Relaxed structures from a DFT study of a free-standing (010) film of 6 cation layers cut from polar orthorhombic (Pca21) HfO2; polar axis c, 2×1 cell, bare, doped with 2 Y for Hf and 1 O vacancy per 53 Å² cell

They can include metastable forms, forms that only their symmetry keeps from distorting, and reference structures, such as a clean host or a free molecule. Many lattices were held, and may come from another functional. Learned potentials proposed many of the starting structures, and made any amorphous part.

A film (22 Hf, 47 O and 2 Y atoms), relaxed in r2SCAN+rVV10:
71
Lattice="10.0762 0 0 0 5.2247 0 0 0 28.7" pbc="T T F"
O 2.436 3.342 7.04
O 9.659 3.341 6.979
O 7.433 1.14 7.194
O 4.626 1.017 7.381
Hf 0.941 4.284 7.978
Hf 8.69 2.201 8.243
Hf 3.674 2.479 8.27
Hf 6.182 0.294 8.426
O 9.881 0.591 8.827
O 4.979 3.872 9.139
O 7.548 3.883 9.134
O 0.021 3.231 9.545
O 2.414 4.064 9.476
O 2.49 1.417 9.56
O 7.532 1.245 9.842
O 5.04 1.378 9.839
Hf 6.279 2.836 10.642
Hf 8.889 4.91 10.553
Hf 3.719 5.159 10.587
Hf 1.556 2.707 10.854
O 8.077 3.316 11.615
O 0.609 4.568 11.598
O 5.602 4.592 11.563
O 3.23 3.463 11.749
O 2.939 0.908 12.208
O 8.194 0.63 12.34
O 0.47 1.905 12.33
O 5.669 1.965 12.413
Hf 1.227 0.183 13.335
Hf 6.352 0.166 13.272
Hf 8.778 2.416 13.3
Hf 3.848 2.454 13.404
O 0.004 3.837 14.251
O 5.068 3.867 14.315
O 2.535 4.021 14.285
O 7.558 3.979 14.292
O 0.004 1.25 14.706
O 5.059 1.221 14.716
O 2.533 1.38 14.683
O 7.562 1.362 14.694
Hf 1.276 2.803 15.64
Hf 8.826 5.043 15.631
Hf 6.319 2.782 15.67
Hf 3.798 5.052 15.683
O 3.136 3.273 16.616
O 8.173 3.267 16.594
O 0.63 4.571 16.568
O 5.621 4.52 16.688
O 8.149 0.65 17.358
O 3.116 0.692 17.383
O 5.643 1.92 17.395
O 0.586 1.951 17.379
Hf 1.246 0.214 18.309
Hf 8.816 2.403 18.296
Hf 6.279 0.177 18.401
Hf 3.809 2.444 18.371
O 7.587 3.878 19.211
O 10.048 3.945 19.154
O 2.441 3.956 19.203
O 5.013 3.906 19.394
O 5.041 1.255 19.749
O 2.474 1.399 19.695
O 7.619 1.355 19.699
O 0.019 1.235 19.883
Hf 1.239 2.903 20.567
Hf 8.746 4.935 20.584
Y 6.363 2.789 20.728
Y 3.656 5.052 20.701
O 7.067 4.613 21.646
O 2.792 3.372 21.721
O 9.909 3.778 21.696

A film (22 Hf, 47 O and 2 Y atoms), relaxed in r2SCAN+rVV10:
71
Lattice="10.0762 0 0 0 5.2247 0 0 0 28.9" pbc="T T F"
O 9.659 3.441 7.005
O 2.437 3.463 7.057
O 7.439 1.238 7.219
O 4.632 1.131 7.394
Hf 0.938 4.39 8.003
Hf 8.69 2.303 8.271
Hf 3.674 2.588 8.281
Hf 6.18 0.401 8.447
O 9.879 0.692 8.859
O 4.975 3.982 9.152
O 7.547 3.986 9.159
O 2.408 4.166 9.498
O 2.486 1.52 9.561
O 0.02 3.332 9.571
O 7.528 1.348 9.868
O 5.035 1.491 9.853
Hf 3.716 0.043 10.597
Hf 8.885 5.01 10.579
Hf 6.276 2.943 10.661
Hf 1.561 2.802 10.874
O 8.072 3.418 11.646
O 0.596 4.659 11.63
O 5.606 4.705 11.569
O 3.226 3.58 11.764
O 2.92 1.029 12.202
O 8.199 0.735 12.367
O 0.466 2.01 12.352
O 5.664 2.07 12.429
Hf 6.345 0.277 13.285
Hf 8.79 2.517 13.324
Hf 1.224 0.283 13.353
Hf 3.833 2.57 13.42
O 0.013 3.918 14.331
O 5.058 3.995 14.29
O 2.514 4.134 14.3
O 7.57 4.09 14.313
O 0.018 1.331 14.745
O 5.043 1.333 14.724
O 2.515 1.497 14.669
O 7.568 1.468 14.723
Hf 6.313 2.895 15.633
Hf 1.281 2.87 15.746
Hf 8.86 5.122 15.651
Hf 3.734 5.17 15.683
O 3.144 3.372 16.597
O 8.103 3.452 16.702
O 0.567 4.627 16.713
O 5.516 4.618 16.66
O 2.963 0.852 17.329
O 8.218 0.841 17.363
O 5.666 2.104 17.36
O 0.557 2.064 17.47
Hf 6.449 0.228 18.178
Hf 3.817 2.457 18.345
Hf 8.8 2.541 18.443
Hf 1.205 0.272 18.455
O 2.518 4.016 19.132
O 4.979 0.927 19.331
O 7.32 3.925 19.255
O 9.967 3.982 19.478
O 7.483 1.385 19.744
O 2.606 1.407 19.807
O 10.03 1.299 19.857
O 4.731 3.514 20.125
Y 1.386 2.919 20.693
Y 8.509 4.971 20.768
Hf 3.788 5.204 20.789
Hf 6.176 2.403 20.898
O 2.269 4.493 21.835
O 5.13 1.026 21.892
O 7.555 3.375 21.895

A film (22 Hf, 47 O and 2 Y atoms), relaxed in r2SCAN+rVV10:
71
Lattice="10.0762 0 0 0 5.2247 0 0 0 29" pbc="T T F"
O 2.422 3.419 7.038
O 9.645 3.397 6.983
O 7.422 1.197 7.2
O 4.616 1.087 7.377
Hf 0.922 4.346 7.983
Hf 8.675 2.261 8.25
Hf 3.658 2.545 8.264
Hf 6.165 0.359 8.429
O 9.862 0.649 8.836
O 4.96 3.939 9.134
O 7.532 3.944 9.14
O 2.47 1.48 9.546
O 2.393 4.124 9.48
O 0.005 3.289 9.552
O 7.513 1.306 9.849
O 5.02 1.448 9.836
Hf 3.7 0.001 10.58
Hf 6.261 2.901 10.642
Hf 8.87 4.969 10.56
Hf 1.546 2.762 10.857
O 8.057 3.378 11.626
O 0.584 4.622 11.608
O 5.59 4.663 11.552
O 3.212 3.537 11.748
O 2.905 0.987 12.186
O 8.184 0.695 12.35
O 0.45 1.972 12.337
O 5.648 2.029 12.413
Hf 1.204 0.246 13.337
Hf 6.329 0.236 13.266
Hf 8.772 2.48 13.308
Hf 3.817 2.524 13.404
O 10.069 3.889 14.302
O 5.042 3.954 14.276
O 7.547 4.048 14.293
O 2.497 4.089 14.281
O 5.029 1.29 14.713
O 10.074 1.305 14.731
O 2.498 1.45 14.653
O 7.55 1.426 14.705
Hf 6.293 2.852 15.618
Hf 8.832 5.093 15.631
Hf 1.277 2.844 15.712
Hf 3.728 5.116 15.674
O 3.153 3.312 16.57
O 8.101 3.398 16.658
O 0.574 4.618 16.655
O 5.51 4.564 16.666
O 2.965 0.801 17.319
O 8.198 0.78 17.362
O 5.687 2.037 17.355
O 0.538 2.066 17.46
Hf 6.403 0.171 18.227
Hf 1.193 0.289 18.37
Hf 3.868 2.411 18.354
Hf 8.718 2.504 18.404
O 2.443 3.956 19.03
O 7.351 3.888 19.24
O 4.96 0.889 19.381
O 9.94 4.011 19.384
O 7.486 1.335 19.745
O 2.534 1.418 19.772
O 10.03 1.352 19.865
O 4.735 3.451 20.019
Hf 1.32 2.921 20.317
Y 8.525 4.952 20.819
Hf 6.175 2.385 20.894
Y 3.746 5.158 20.989
O 1.896 4.02 21.765
O 7.529 3.421 21.884
O 5.263 1.101 22.017

A film (22 Hf, 47 O and 2 Y atoms), relaxed in r2SCAN+rVV10:
71
Lattice="10.0762 0 0 0 5.2247 0 0 0 29" pbc="T T F"
O 9.614 3.381 7.023
O 2.391 3.387 7.084
O 7.387 1.18 7.239
O 4.58 1.061 7.425
Hf 0.894 4.327 8.022
Hf 8.643 2.242 8.288
Hf 3.629 2.522 8.314
Hf 6.135 0.336 8.471
O 9.835 0.633 8.873
O 4.932 3.915 9.183
O 7.502 3.925 9.179
O 2.366 4.109 9.521
O 2.444 1.462 9.603
O 10.05 3.274 9.59
O 7.485 1.287 9.886
O 4.994 1.421 9.883
Hf 8.842 4.952 10.598
Hf 3.671 5.203 10.631
Hf 6.234 2.878 10.686
Hf 1.509 2.75 10.899
O 0.56 4.608 11.649
O 5.554 4.634 11.605
O 8.032 3.358 11.66
O 3.179 3.511 11.796
O 2.892 0.955 12.251
O 8.148 0.674 12.38
O 0.426 1.948 12.375
O 5.627 2.01 12.459
Hf 6.305 0.204 13.313
Hf 8.738 2.453 13.343
Hf 1.185 0.224 13.382
Hf 3.8 2.504 13.448
O 10.038 3.872 14.315
O 7.522 4.024 14.33
O 2.489 4.074 14.338
O 5.019 3.912 14.363
O 5.01 1.25 14.748
O 2.484 1.441 14.725
O 7.524 1.39 14.74
O 10.037 1.282 14.751
Hf 1.221 2.837 15.715
Hf 6.283 2.805 15.687
Hf 3.729 5.107 15.732
Hf 8.794 5.07 15.68
O 8.125 3.31 16.645
O 0.583 4.624 16.639
O 3.046 3.35 16.692
O 5.493 4.51 16.768
O 8.091 0.673 17.422
O 3.023 0.787 17.409
O 0.526 2.003 17.439
O 5.64 1.961 17.379
Hf 6.324 0.076 18.408
Hf 1.229 0.26 18.361
Hf 8.68 2.406 18.395
Hf 3.842 2.511 18.387
O 9.95 3.963 19.174
O 7.461 3.811 19.278
O 2.464 4.083 19.382
O 5.001 1.132 19.494
O 4.963 3.813 19.674
O 10.037 1.306 19.806
O 2.541 1.521 19.832
O 7.493 1.301 19.911
Hf 1.116 2.918 20.339
Hf 6.162 2.605 20.814
Y 3.858 0.155 20.949
Y 8.714 4.879 20.925
O 0.508 3.95 21.823
O 7.126 3.869 21.926
O 4.821 1.741 21.977

A film (22 Hf, 47 O and 2 Y atoms), relaxed in r2SCAN+rVV10:
71
Lattice="10.0762 0 0 0 5.2247 0 0 0 28.9" pbc="T T F"
O 9.619 3.363 6.985
O 2.396 3.352 7.054
O 7.39 1.161 7.204
O 4.583 1.033 7.397
Hf 0.903 4.305 7.982
Hf 8.65 2.221 8.25
Hf 3.636 2.495 8.287
Hf 6.143 0.311 8.439
O 9.846 0.615 8.834
O 7.512 3.904 9.144
O 4.942 3.888 9.151
O 2.374 4.094 9.485
O 2.455 1.441 9.585
O 10.058 3.257 9.552
O 7.497 1.265 9.85
O 5.005 1.395 9.852
Hf 8.853 4.933 10.561
Hf 3.687 5.175 10.602
Hf 6.246 2.853 10.655
Hf 1.513 2.739 10.86
O 8.046 3.34 11.629
O 0.569 4.589 11.62
O 5.576 4.614 11.566
O 3.205 3.462 11.746
O 2.917 0.9 12.24
O 8.171 0.661 12.339
O 0.456 1.934 12.353
O 5.647 1.985 12.427
Hf 6.336 0.18 13.273
Hf 8.762 2.438 13.312
Hf 1.192 0.201 13.36
Hf 3.8 2.457 13.412
O 5.028 3.877 14.303
O 10.048 3.863 14.304
O 2.493 4.024 14.287
O 7.551 4.013 14.31
O 5.021 1.212 14.699
O 10.048 1.267 14.717
O 2.492 1.398 14.723
O 7.552 1.372 14.702
Hf 6.323 2.793 15.607
Hf 1.19 2.828 15.713
Hf 3.733 5.058 15.653
Hf 8.845 5.067 15.714
O 3.015 3.297 16.637
O 8.121 3.305 16.64
O 5.504 4.438 16.697
O 0.602 4.596 16.677
O 5.682 1.84 17.27
O 3.068 0.616 17.414
O 8.103 0.672 17.426
O 0.479 1.93 17.397
Hf 3.9 2.398 18.19
Hf 6.288 0.082 18.326
Hf 8.729 2.421 18.387
Hf 1.286 0.354 18.507
O 10.036 3.989 19.178
O 7.483 3.877 19.262
O 4.847 3.82 19.364
O 4.991 1.133 19.5
O 2.439 1.942 19.505
O 7.449 1.441 19.823
O 10.017 1.35 19.867
O 2.241 4.643 20.265
Hf 1.034 3.055 20.545
Hf 6.025 2.731 20.609
Y 8.539 5.003 20.87
Y 4.211 0.082 21.172
O 6.368 4.477 21.572
O 4.702 2.045 21.897
O 9.856 3.634 21.915

A film (22 Hf, 47 O and 2 Y atoms), relaxed in r2SCAN+rVV10:
71
Lattice="10.0762 0 0 0 5.2247 0 0 0 29.2" pbc="T T F"
O 2.327 3.447 7.019
O 9.549 3.361 6.984
O 7.324 1.156 7.18
O 4.52 1.077 7.338
Hf 0.812 4.308 8.004
Hf 8.568 2.225 8.241
Hf 3.544 2.524 8.224
Hf 6.05 0.337 8.4
O 9.731 0.599 8.832
O 4.845 3.922 9.115
O 7.414 3.913 9.132
O 2.332 1.432 9.459
O 2.298 4.042 9.492
O 9.966 3.224 9.551
O 7.382 1.282 9.832
O 4.892 1.432 9.808
Hf 3.562 5.22 10.543
Hf 6.14 2.88 10.612
Hf 8.747 4.936 10.555
Hf 1.437 2.695 10.87
O 7.904 3.35 11.633
O 0.444 4.57 11.562
O 5.407 4.613 11.567
O 2.925 3.698 11.895
O 2.739 1.116 12.031
O 8.019 0.654 12.333
O 0.278 1.866 12.29
O 5.468 1.999 12.376
Hf 1.107 0.167 13.301
Hf 6.202 0.232 13.254
Hf 8.672 2.466 13.291
Hf 3.7 2.557 13.363
O 9.934 3.919 14.175
O 4.906 3.965 14.335
O 7.391 4.008 14.337
O 2.376 1.433 14.457
O 2.384 4.035 14.522
O 7.405 1.464 14.636
O 4.913 1.307 14.72
O 10.009 1.257 14.762
Hf 8.743 5.051 15.525
Hf 6.113 2.833 15.662
Hf 3.6 5.224 15.722
Hf 1.37 2.625 15.948
O 2.898 1.51 16.838
O 10.025 4.072 16.819
O 7.532 3.764 16.882
O 5.125 4.401 16.864
O 8.128 1.046 17.061
O 2.524 4.021 17.123
O 5.602 1.812 17.422
O 0.452 1.711 17.522
Hf 6.616 0.162 18.095
Hf 8.854 2.693 18.116
Y 3.911 2.844 18.42
Y 1.214 5.155 18.497
O 7.926 4.259 19.341
O 7.553 1.677 19.437
O 2.674 1.292 19.474
O 0.137 3.432 19.6
O 5.321 4.486 19.601
O 2.701 3.897 20.185
O 0.169 0.894 20.511
O 5.008 1.879 20.544
Hf 6.567 3.086 20.46
Hf 3.754 0.338 20.795
Hf 1.474 2.398 21.031
Hf 9.256 4.507 21.078
O 7.529 3.872 21.94
O 2.672 1.224 22.126
O 0.417 3.54 22.216

A film (22 Hf, 47 O and 2 Y atoms), relaxed in r2SCAN+rVV10:
71
Lattice="10.0762 0 0 0 5.2247 0 0 0 29" pbc="T T F"
O 9.672 3.357 7.018
O 2.432 3.39 7.066
O 7.418 1.167 7.219
O 4.612 1.038 7.375
Hf 0.946 4.292 8.032
Hf 8.676 2.228 8.262
Hf 3.65 2.478 8.284
Hf 6.149 0.316 8.437
O 9.875 0.612 8.83
O 4.964 3.877 9.083
O 7.553 3.911 9.145
O 2.406 4.052 9.536
O 2.447 1.43 9.581
O 0.007 3.246 9.618
O 4.99 1.4 9.84
O 7.514 1.283 9.859
Hf 8.937 4.946 10.535
Hf 6.243 2.866 10.594
Hf 3.656 5.184 10.635
Hf 1.585 2.714 10.961
O 5.548 4.642 11.441
O 7.952 3.515 11.712
O 0.607 4.629 11.658
O 3.252 3.493 11.846
O 2.783 0.984 12.196
O 8.292 0.775 12.273
O 0.45 2.016 12.443
O 5.72 2.062 12.401
Hf 6.509 0.119 13.037
Hf 8.708 2.516 13.327
Hf 1.179 0.25 13.44
Hf 3.873 2.325 13.458
O 4.801 0.526 14.048
O 9.942 3.975 14.247
O 2.472 4.02 14.379
O 7.401 3.994 14.407
O 7.415 1.391 14.597
O 9.98 1.386 14.758
O 4.935 3.304 14.856
O 2.55 1.402 14.959
Hf 1.139 2.932 15.696
Hf 3.996 4.927 15.701
Hf 8.684 5.138 15.658
Hf 6.452 2.57 16.012
O 0.296 4.593 16.57
O 5.139 1.117 16.682
O 7.915 3.678 16.929
O 2.703 3.925 17.1
O 7.862 1.172 17.178
O 5.254 3.814 17.289
O 0.464 2.007 17.369
Y 1.276 0.144 18.349
Y 6.393 0.106 18.44
Hf 8.879 2.426 18.548
Hf 3.883 3.178 18.685
O 2.683 1.659 19.212
O 0.006 3.885 19.343
O 5.143 1.725 19.386
O 7.645 3.795 19.466
O 0.05 1.298 19.99
O 7.669 1.287 20.035
O 2.61 4.24 19.968
O 5.089 4.238 20.099
Hf 3.884 0.709 20.79
Hf 1.308 2.77 20.785
Hf 8.885 4.838 20.835
Hf 6.41 2.751 20.933
O 2.442 1.559 21.818
O 5.268 1.503 21.938
O 0.251 3.969 21.89
O 7.499 3.998 21.982

A film (22 Hf, 47 O and 2 Y atoms), relaxed in r2SCAN+rVV10:
71
Lattice="10.0762 0 0 0 5.2247 0 0 0 28.9" pbc="T T F"
O 2.462 3.44 7.05
O 9.696 3.411 6.979
O 7.438 1.229 7.176
O 4.623 1.102 7.357
Hf 0.966 4.357 7.99
Hf 8.699 2.281 8.225
Hf 3.679 2.546 8.28
Hf 6.176 0.371 8.397
O 9.903 0.675 8.805
O 4.987 3.944 9.099
O 7.57 3.967 9.096
O 2.42 4.148 9.508
O 2.485 1.516 9.597
O 0.031 3.314 9.57
O 7.536 1.323 9.815
O 5.035 1.448 9.812
Hf 8.934 4.99 10.515
Hf 3.697 0.031 10.617
Hf 6.287 2.915 10.584
Hf 1.567 2.806 10.916
O 5.566 4.675 11.495
O 8.053 3.466 11.618
O 0.607 4.674 11.66
O 3.231 3.562 11.809
O 2.9 0.995 12.243
O 8.276 0.793 12.253
O 5.697 2.105 12.347
O 0.518 2.042 12.433
Hf 6.494 0.224 13.079
Hf 8.781 2.538 13.315
Hf 1.227 0.285 13.434
Hf 3.868 2.485 13.429
O 7.493 4.036 14.228
O 10.038 3.951 14.328
O 5.068 0.975 14.363
O 2.524 4.112 14.395
O 7.535 1.43 14.597
O 4.992 3.669 14.656
O 10.04 1.327 14.784
O 2.586 1.509 14.85
Hf 1.226 2.94 15.729
Hf 8.656 5.041 15.651
Hf 3.975 5.15 15.743
Hf 6.249 2.543 15.801
O 7.84 3.411 16.641
O 4.72 1.578 16.766
O 0.12 4.365 16.858
O 2.628 4.165 17.044
O 5.361 4.213 17.138
O 7.621 0.856 17.162
O 0.892 1.699 17.305
Y 8.992 2.358 18.254
Y 3.969 2.942 18.433
Hf 1.332 5.202 18.484
Hf 6.487 5.192 18.635
O 2.734 1.334 19.225
O 5.285 1.425 19.358
O 0.16 3.749 19.373
O 7.7 3.75 19.357
O 0.203 1.043 19.94
O 2.614 4.081 19.94
O 7.721 1.076 20.044
O 5.232 4.076 20.035
Hf 3.927 0.485 20.76
Hf 1.4 2.576 20.785
Hf 8.997 4.653 20.818
Hf 6.477 2.55 20.893
O 2.53 1.37 21.826
O 5.301 1.376 21.903
O 0.313 3.734 21.906
O 7.608 3.766 21.921

A film (22 Hf, 47 O and 2 Y atoms), relaxed in r2SCAN+rVV10:
71
Lattice="10.0762 0 0 0 5.2247 0 0 0 29" pbc="T T F"
O 9.664 3.454 6.979
O 2.43 3.449 7.066
O 7.405 1.262 7.175
O 4.587 1.121 7.37
Hf 0.94 4.387 7.995
Hf 8.668 2.316 8.22
Hf 3.651 2.566 8.3
Hf 6.149 0.397 8.4
O 9.876 0.711 8.803
O 4.963 3.964 9.119
O 7.539 4 9.094
O 2.4 4.18 9.519
O 2.464 1.54 9.624
O 0.004 3.347 9.566
O 7.506 1.358 9.807
O 5.011 1.465 9.824
Hf 8.901 5.03 10.509
Hf 3.681 0.05 10.642
Hf 6.255 2.943 10.596
Hf 1.539 2.841 10.917
O 5.545 4.696 11.521
O 8.023 3.502 11.605
O 0.572 4.695 11.664
O 3.2 3.571 11.836
O 8.248 0.845 12.232
O 2.901 0.989 12.282
O 0.512 2.054 12.43
O 5.644 2.12 12.359
Hf 6.478 0.28 13.094
Hf 8.77 2.597 13.296
Hf 1.209 0.296 13.431
Hf 3.855 2.49 13.459
O 7.533 4.135 14.214
O 10.045 3.969 14.334
O 5.052 0.967 14.443
O 2.518 4.114 14.424
O 7.494 1.551 14.553
O 5 3.653 14.691
O 10.006 1.343 14.751
O 2.558 1.499 14.873
Hf 8.631 5.125 15.638
Hf 1.198 2.921 15.732
Hf 3.921 5.099 15.762
Hf 6.206 2.509 15.916
O 7.61 3.685 16.769
O 4.652 1.526 16.887
O 0.035 4.311 16.857
O 7.616 1.105 17.02
O 2.566 4.013 17.095
O 0.77 1.645 17.249
O 5.103 4.052 17.192
Y 8.959 2.464 18.247
Hf 1.27 5.222 18.446
Hf 3.949 2.955 18.529
Y 6.488 5.189 18.53
O 2.727 1.399 19.084
O 5.204 1.588 19.407
O 0.135 3.817 19.379
O 7.699 3.693 19.501
O 2.619 4.065 19.81
O 0.19 1.093 19.892
O 5.099 4.034 20.031
O 7.714 1.101 20.176
Hf 3.956 0.523 20.736
Hf 1.344 2.613 20.742
Hf 8.902 4.68 20.875
Hf 6.471 2.56 20.956
O 2.508 1.388 21.731
O 5.3 1.303 21.93
O 0.287 3.734 21.902
O 7.542 3.813 22.021

A film (22 Hf, 47 O and 2 Y atoms), relaxed in r2SCAN+rVV10:
71
Lattice="10.0762 0 0 0 5.2247 0 0 0 29.1" pbc="T T F"
O 9.536 3.498 6.977
O 2.312 3.585 7.005
O 7.321 1.291 7.173
O 4.515 1.219 7.32
Hf 0.8 4.452 7.991
Hf 8.558 2.364 8.238
Hf 3.533 2.662 8.206
Hf 6.04 0.475 8.388
O 9.725 0.742 8.835
O 4.833 4.058 9.095
O 7.405 4.05 9.127
O 2.323 1.568 9.442
O 9.952 3.372 9.546
O 2.276 4.183 9.474
O 7.373 1.417 9.828
O 4.88 1.567 9.79
Hf 3.55 0.128 10.525
Hf 6.128 3.015 10.598
Hf 8.738 5.074 10.553
Hf 1.424 2.823 10.852
O 7.884 3.495 11.637
O 0.427 4.694 11.581
O 5.398 4.746 11.552
O 2.946 3.793 11.835
O 2.719 1.22 12.024
O 8.02 0.791 12.336
O 0.257 2.014 12.274
O 5.471 2.119 12.352
Hf 6.202 0.35 13.241
Hf 1.081 0.326 13.3
Hf 8.657 2.613 13.296
Hf 3.713 2.701 13.331
O 9.971 3.999 14.251
O 4.927 4.079 14.323
O 2.33 1.655 14.419
O 7.403 4.153 14.364
O 2.408 4.253 14.457
O 7.38 1.606 14.633
O 4.889 1.418 14.672
O 9.958 1.376 14.737
Hf 8.675 0.009 15.587
Hf 3.6 0.151 15.704
Hf 6.093 2.935 15.691
Hf 1.267 2.872 15.818
O 2.837 1.678 16.796
O 10.007 4.276 16.81
O 7.473 3.88 16.947
O 4.94 4.354 16.863
O 8.045 1.177 17.115
O 2.452 4.161 17.064
O 5.402 1.848 17.329
O 0.454 1.893 17.426
Hf 8.87 2.84 17.984
Hf 3.799 2.931 18.126
Y 6.488 0.292 18.383
Y 1.19 0.17 18.604
O 5.354 3.745 19.396
O 3.286 1.334 19.47
O 9.5 4.193 19.479
O 7.753 2.172 19.586
O 2.628 3.892 19.701
O 0.577 1.593 20.285
O 5.814 0.707 20.692
Hf 4.004 5.027 20.798
Hf 6.155 2.631 20.94
Hf 9.385 2.989 21.069
Hf 2.314 2.364 21.228
O 4.295 3.216 21.72
O 2.927 0.72 22.105
O 7.656 3.145 22.058
O 0.89 3.406 22.123

A film (22 Hf, 47 O and 2 Y atoms), relaxed in r2SCAN+rVV10:
71
Lattice="10.0762 0 0 0 5.2247 0 0 0 28.8" pbc="T T F"
O 4.957 1.331 6.988
O 7.753 1.401 7.004
O 2.713 3.751 7.009
O 9.997 3.818 6.997
Hf 3.861 2.551 8.039
Hf 8.901 2.593 8.042
Hf 6.378 0.519 8.112
Hf 1.342 4.628 8.12
O 2.617 1.036 8.879
O 0.065 1.088 8.897
O 5.1 4.061 8.875
O 7.664 4.114 8.872
O 5.147 1.52 9.531
O 0.112 3.63 9.544
O 7.648 1.463 9.58
O 2.608 3.681 9.59
Hf 1.343 2.181 10.416
Hf 6.404 2.971 10.385
Hf 3.855 5.205 10.372
Hf 8.914 5.169 10.385
O 5.671 4.708 11.303
O 0.642 0.453 11.355
O 3.113 1.649 11.394
O 8.163 3.518 11.406
O 8.2 0.874 12.079
O 5.706 2.122 12.108
O 3.159 4.322 12.104
O 0.695 3.076 12.157
Hf 6.455 0.275 13.017
Hf 3.868 2.618 13.028
Hf 8.945 2.563 13.114
Hf 1.349 4.873 13.142
O 7.618 3.989 13.994
O 0.094 1.087 14.09
O 2.661 1.136 14.056
O 5.195 4.041 14.131
O 5.096 1.356 14.323
O 7.582 1.444 14.442
O 0.102 3.77 14.476
O 2.735 3.778 14.548
Hf 3.928 0.048 15.375
Hf 6.356 2.773 15.369
Y 1.359 2.313 15.54
Y 8.819 5.158 15.547
O 8.006 3.185 16.495
O 2.762 0.999 16.823
O 5.273 1.512 16.798
O 5.038 4.049 16.752
O 0.091 1.166 17.064
O 7.638 0.611 17.296
O 2.207 3.712 17.303
Hf 3.822 2.566 17.913
Hf 8.577 2.171 18.198
Hf 5.972 5.216 18.236
Hf 1.337 0.065 18.322
O 9.908 3.808 18.826
O 7.32 3.685 18.985
O 4.706 1.201 19.24
O 2.333 1.722 19.235
O 4.745 3.792 19.375
O 7.263 1.206 19.735
O 9.853 1.171 19.709
O 2.137 4.439 20.118
Hf 8.492 4.766 20.345
Hf 6.001 2.661 20.564
Hf 0.939 2.791 20.554
Hf 3.342 0.759 20.826
O 9.705 3.825 21.542
O 6.96 4.098 21.46
O 4.853 1.632 21.768
O 2.001 1.736 21.812

A film (22 Hf, 47 O and 2 Y atoms), relaxed in r2SCAN+rVV10:
71
Lattice="10.0762 0 0 0 5.2247 0 0 0 28.9" pbc="T T F"
O 9.978 3.653 7.01
O 2.676 3.779 6.995
O 4.804 1.222 7.083
O 7.539 1.5 7.053
Hf 8.841 2.519 8.092
Hf 3.762 2.558 8.052
Hf 1.221 4.594 8.113
Hf 6.288 0.529 8.191
O 9.906 0.855 8.628
O 5.046 4.058 8.946
O 2.517 1.123 9.031
O 7.61 4.124 8.956
O 2.571 3.726 9.508
O 5.076 1.552 9.62
O 0.075 3.528 9.639
O 7.596 1.49 9.685
Hf 8.926 0 10.381
Hf 6.364 3.031 10.428
Hf 3.773 5.198 10.358
Hf 1.54 2.438 10.746
O 0.614 0.628 11.169
O 5.539 4.728 11.413
O 8.035 3.688 11.568
O 3.082 1.361 11.73
O 2.997 3.926 11.899
O 8.246 0.982 12.187
O 5.741 2.145 12.199
O 0.558 3.104 12.366
Hf 6.488 0.315 13.001
Y 1.389 5.09 13.14
Hf 3.926 2.633 13.175
Hf 8.877 2.676 13.237
O 5.231 4.03 14.21
O 7.654 4.167 14.202
O 10.063 1.241 14.35
O 2.715 1.312 14.304
O 5.178 1.333 14.427
O 7.609 1.509 14.588
O 2.797 3.883 14.613
O 0.034 3.934 14.785
Hf 3.937 0.097 15.471
Hf 6.373 2.838 15.496
Hf 8.825 0.068 15.556
Y 1.373 2.458 15.66
O 8.072 3.336 16.58
O 5.088 4.139 16.85
O 5.336 1.625 16.926
O 2.808 1.067 16.968
O 0.089 1.132 17.093
O 7.695 0.68 17.24
O 2.269 3.782 17.402
Hf 3.869 2.635 18.019
Hf 8.633 2.252 18.23
Hf 6.038 0.071 18.305
Hf 1.395 0.138 18.394
O 9.968 3.844 18.904
O 7.386 3.769 19.044
O 4.762 1.257 19.336
O 2.388 1.791 19.34
O 4.814 3.868 19.463
O 7.327 1.279 19.724
O 9.91 1.232 19.763
O 2.19 4.505 20.202
Hf 8.564 4.832 20.402
Hf 6.065 2.731 20.625
Hf 0.997 2.853 20.637
Hf 3.4 0.824 20.92
O 7.018 4.183 21.511
O 9.753 3.888 21.616
O 4.917 1.721 21.844
O 2.052 1.796 21.905
